1. tantalum monoarsenide [I41md], +1.6% equibiaxial strain in (001): PBEsol lowest zone-center optical phonon frequency (negative if imaginary) 122.2 cm⁻¹
2. MoSSe [P-3m1]: rev-vdW-DF2 lowest zone-center optical phonon frequency (negative if imaginary) 26.22 cm⁻¹
3. KCd4P3 [R-3m], -1.5% biaxial strain in the (0001) plane: PET-OMAD-S (machine-learned potential) lowest zone-center optical phonon frequency (negative if imaginary) 40.14 cm⁻¹
4. RuPtPd4Si6 [I-42m]: PET-OMat-S (machine-learned potential) lowest zone-center optical phonon frequency (negative if imaginary) -101.5 cm⁻¹
5. TiMoN2 [P63/mmc]: PET-OMAD-S (machine-learned potential) lowest zone-center optical phonon frequency (negative if imaginary) 118.4 cm⁻¹
6. Co6ZrNiGe5 [P-6m2]: PET-OMat-S (machine-learned potential) lowest zone-center optical phonon frequency (negative if imaginary) -77.21 cm⁻¹
7. InBN2 [P3m1]: PET-MAD-S 1.6 (machine-learned potential) lowest zone-center optical phonon frequency (negative if imaginary) 183.9 cm⁻¹
8. rock-salt LiCl [Fm-3m], -2% biaxial strain in the (110) plane: PET-OMAD-S (machine-learned potential) lowest zone-center optical phonon frequency (negative if imaginary) 200.2 cm⁻¹
9. B20 cobalt monosilicide [P213], +1% [001] uniaxial strain: GFN1-xTB (tight binding) lowest zone-center optical phonon frequency (negative if imaginary) 162.3 cm⁻¹
10. niobium(IV) selenide, 2D sheet: GFN1-xTB (tight binding) lowest zone-center optical phonon frequency (negative if imaginary) 111.0 cm⁻¹
11. Ti6InPb [P-6m2]: PET-OMAD-S (machine-learned potential) lowest zone-center optical phonon frequency (negative if imaginary) 40.00 cm⁻¹
12. InGaAl2N4 [P3m1]: MACE-MPA-0 (machine-learned potential) lowest zone-center optical phonon frequency (negative if imaginary) 86.08 cm⁻¹
13. full-Heusler NbFe2Al [Fm-3m], +1.5% biaxial strain in the (001) plane: PBEsol lowest zone-center optical phonon frequency (negative if imaginary) 222.5 cm⁻¹
14. Be3ZnO4 [I-42m], +0.5% equibiaxial strain in (001): PBEsol lowest zone-center optical phonon frequency (negative if imaginary) 245.1 cm⁻¹, average high-frequency dielectric constant 3.483, n_avg (long-wavelength limit, mean over directions) 1.866, optical birefringence (extraordinary minus ordinary) -0.005
15. Ga5AlAs6 [R3]: GFN1-xTB (tight binding) lowest zone-center optical phonon frequency (negative if imaginary) 45.89 cm⁻¹
16. molybdenum(IV) telluride, 2D sheet, ε_biax = -0.5% in plane: LDA lowest zone-center optical phonon frequency (negative if imaginary) 119.7 cm⁻¹